When the reaction O-AlMe(OiPr)* + H → O-Al(OiPr)(CH2)* + H2 (hydrogen abstraction by a radical; following O-H* + AlMe2(OiPr) → O-AlMe(OiPr)* + CH4; the grafted Al is bonded to one O and one OH of the surface) on α-cristobalite SiO2(101) with 4.9 single silanols per nm² (1.63 nm² cell) is calculated with r2SCAN+rVV10 (remark: not checked against measurements), the precursor-state adsorption energy before reaction (negative = bound) is -0.09 eV, the energy change on going from the separated reactants to the separated products is -0.21 eV, the energy change from separated reactants to products still adsorbed on the surface is -0.30 eV and the ΔE_des of the gaseous product is 0.09 eV.